DFT results

W6C5 (No. 12) | PET-OMat-S (machine-learned potential) | average volume per atom: 11.0 Å³ per atom
Sn7Si5 (P3m1) | PBEsol | average volume per atom: 28.0 Å³ per atom
ZnHgTe2 (P-4m2) | LDA | average volume per atom: 30.7 Å³ per atom
Hg2Zn2Se2TeS (No. 156) | Stillinger-Weber (force field) | average volume per atom: 25.8 Å³ per atom
hafnium zirconate (No. 50) | SevenNet-0 (machine-learned potential) | average volume per atom: 11.5 Å³ per atom
CrFeCo6Si8 (No. 146) | SevenNet-l3i5 (machine-learned potential) | average volume per atom: 11.1 Å³ per atom
CsCl-type CsBr (Pm-3m), at 4 GPa | PBEsol+D3 | average volume per atom: 32.1 Å³ per atom
Sr2CrReO6 (Fm-3m), -1.2% biaxial strain in the (110) plane | SevenNet-0 (machine-learned potential) | average volume per atom: 12.4 Å³ per atom